Computed values

With DFT-r2SCAN, we obtain for an O vacancy with added H near the interface of monoclinic HfO2(001) on amorphous SiO2 (2.0 Å into the amorphous SiO2 from interface 1) (remark: one site in one model; shallow levels aren't counted; the passivant doesn't stay bonded at the defect; includes a wider rearrangement of the stack) an equilibrium defect charge state for E_F at the monoclinic HfO2 VBM of 3 e and a most stable charge state with the Fermi level at the conduction-band minimum of monoclinic HfO2 of -1 e.